Simulation summary

Crystal & Case & Functional & Remark & Result \\
\hline
amorphous In-Ga-Zn oxide (In:Ga:Zn = 3:1:2) & In atom (bonded to 5 O; to 6 O without the defect; 2.60 Å from the defect) at an O vacancy (charge +2; the missing O was bonded to 1 In, 1 Ga and 2 Zn; nearest metals Zn at 2.0 Å, Zn at 2.3 Å, In at 2.6 Å, Ga at 2.6 Å and In at 3.3 Å) & HSE06 on r²SCAN geometries & such values missed their lab check, which had only other elements; a learned potential made the glass & quadrupole coupling C_Q of ¹¹⁵In 353 MHz \\
a-In-Ga-O (cation ratio In:Ga = 1:1) & In atom (bonded to 5 O; 3.75 Å from the defect) at an O vacancy holding one H (charge +1; as H on metal; the missing O was bonded to 2 In and 2 Ga; nearest metals In at 2.2 Å, Ga at 2.4 Å, Ga at 2.4 Å, In at 2.8 Å and Ga at 3.4 Å) & DFT (r2SCAN) & such values missed their lab check, which had only other elements; a learned potential made the glass; the sign means little, as η is near 1 & quadrupole coupling C_Q of ¹¹⁵In -272 MHz; field-gradient asymmetry η 0.90 \\